First-principles data

[r²SCAN+rVV10] K2GeBr2Cl2 [I4/mmm]: heat of formation = -1.54 eV per atom
[r2SCAN] AgBi6O4(AsO4)4 [P-1]: shear modulus = 31.8 GPa, elastic modulus (E) = 81.0 GPa, Poisson's ratio (μ) = 0.27, D_calc = 7.34 g/cm3, bulk modulus (K) = 58.8 GPa, universal anisotropy index A^U = 1.4
[r2SCAN] InSn [P4/mmm, No. 123]: density of states at the Fermi level = 0.50 per eV per atom
[r²SCAN+rVV10] C8H10MnN12 [P-1, No. 2]: dNN(N–H) = 1.01 Å, dNN(C–H) = 1.08 Å, N–N nearest-neighbor distance = 1.15 Å, dNN(C–N) = 1.32 Å, dNN(Mn–N) = 2.22 Å
[r2SCAN] CaRhSb [Pnma, No. 62]: spectral reflectance R(λ) at 450 nm = 36 %, spectral reflectance R(λ) at 550 nm = 32 %, spectral reflectance R(λ) at 633 nm = 40 %, spectral reflectance R(λ) at 650 nm = 43 %
[r2SCAN] HoTi2Ga4 [I4/mmm, No. 139]: mean combined spin moment of each Ti atom and the polarization it induces = 0.89 μ_B
[r2SCAN] Pd5PbP [P4/mmm, No. 123]: CIELAB lightness L* = 82, CIELAB a* = -1, yellowness (b*) = 5, colour coordinate C* (CIELAB) = 5
[r²SCAN+U] CrPaTaO6 [C2/c]: Js = 0.38 T